compound & symmetry & method & L* (CIELAB colour) & CIE a* & b* & CIELAB chroma \\
\hline
Pd$_{4}$AuSb & C2/m, #12 & DFT-r2SCAN & 81 & 1 & 7 & 7 \\
Sr$_{2}$Zn$_{2}$In & C2/c, #15 & DFT-r2SCAN & 84 & 0.00 & 8 & 8 \\
Cu$_{4}$Ag$_{3}$ & C2/m, #12 & DFT-r2SCAN & 88 & 3 & 10 & 10 \\
MgInBi$_{2}$ & P4/mmm, #123 & r2SCAN+rVV10 & 87 & 1 & 0.00 & 1 \\